First-principles data

| crystal | space group | case | method | remark | net spin moment [μ_B/atom] |
|---|---|---|---|---|---|
| MnFe3 | Pm-3m | - | LDA | - | 1.8 |
| RbFeSe<sub>2</sub> | C2/c, monoclinic | (010)-plane biaxial strain: +1.6% | mTASK | - | 0.0 |
| CoNi<sub>2</sub>Ag | R-3m, rhombohedral | - | HSE | doubtful: the cells may be in different spin or electronic states, so their differences needn't come from the stated change | 1.0 |
| Ni<sub>7</sub>Al | I4/mmm, tetragonal | (100)-plane biaxial strain: +1.5% | HSE | - | 0.6 |